Simulation summary

When the (11-20) surface of SrMg2Rh in R3m (6.9 Å film) is calculated with r2SCAN+SOC, the vacuum work function is 3.09 eV.
When a Sn-for-Al substitution (SnAl) in monoclinic Ca2MnAlO5 in Cm, no. 8 (1 out of 4) is calculated with DFT (r2SCAN), the lattice parameter a is 7.698 Å, the b-axis length is 15.06 Å, the unit cell dimension c is 5.325 Å, the mean dopant–neighbour distance over the 4 closest atoms is 1.952 Å and the relative change in volume per atom is 4.053 %.
We ran MACE-MPA-0 (machine-learned potential) on La4Sn2O in I4/mmm and found that its bulk modulus is 52 GPa.
We ran r2SCAN+D3(BJ) on a H-for-O substitution (HO) in orthorhombic Ba3SiO in Imma, no. 74 (1 out of 6) and found that its substitution energy E_sub is 5.33 eV.
We ran optB88-vdW on orthorhombic Y2PdGa7 in C222, no. 21 and found that its density of states within about 0.4 eV of the Fermi energy is 0.326 states/eV per atom.
We ran r2SCAN+SOC on monoclinic MoW6Al in C2/m, no. 12 and found that its mean atomic volume is 15.7 Å³ per atom.
We ran rMS-RPBEl on an Ir-for-Te substitution (IrTe) (6-fold site) in β-arsenic(III) telluride in R-3m, no. 166 (1 out of 21) (remark: doubtful: it includes the strain energy of another functional's geometry) and found that its substitution energy E_sub is 1.25 eV.
When a 2D slab of monoclinic TiSn3S8 in P2/m, no. 10 (2-layer stack) is calculated with DFT (r2SCAN), the E_vac − E_CBM is 5.97 eV.
When trigonal CsPdO6I in P312, no. 149 is calculated with HISS, the computed maximum gap around the Fermi energy is 4.091 eV and the computed HOMO-LUMO gap is 4.091 eV.
When a (100)-oriented surface of tetragonal Ba4SbTe2Cl in I4/mmm, no. 139 (3.4 Å thick layer) is calculated with hybrid DFT (HSE06), the surface energy is 0.34 J/m2.
When Au substituting for Pd (site 2 of 2) in Pd2P2O7 in C2/c (1 in 8) is calculated with hybrid DFT (HSE06), the lattice parameter a is 13.25 Å, the b-axis length is 5.446 Å, the unit cell dimension c is 8.107 Å, the mean dopant–neighbour distance over the 4 closest atoms is 2.149 Å and the relative change in volume per atom is 1.447 %.
We ran DFT (PBEsol) on MnFe3Co2 in Cmmm and found that its density of states within about 0.2 eV of the Fermi energy is 0.784 states/eV per atom, its spin polarization ratio near the Fermi energy is 48.30 % and its max. atomic spin moment m_s is 2.664 μB.